{"formula": "bismuth oxyselenide", "sg": "I4/mmm", "xc": "hybrid DFT (HSE06)", "theoretical band-gap energy [eV]": 1.13}
{"formula": "MgCu2Ge2", "sg": "I4/mmm", "xc": "DFT (r2SCAN)", "theoretical density [g/cm3]": 6.13, "energy above the lowest-energy combination of other phases [meV/atom]": 112, "cohesion energy [eV/atom]": 3.47, "N(EF) [per eV per atom]": 0.31}
{"formula": "C₆ON₄", "sg": "P2₁/c", "xc": "r2SCAN+rVV10", "theoretical density [g/cm3]": 1.56, "energy above the lowest-energy combination of other phases [meV/atom]": 761, "cohesion energy [eV/atom]": 5.65}
{"formula": "Mg3CdTe4", "sg": "P-43m", "case": "(100) surface", "xc": "the study of adsorption in HSE06+D4 (starting from r2SCAN+rVV10's structures)", "E_ads of CO (HSE06+D4) [eV]": -0.41}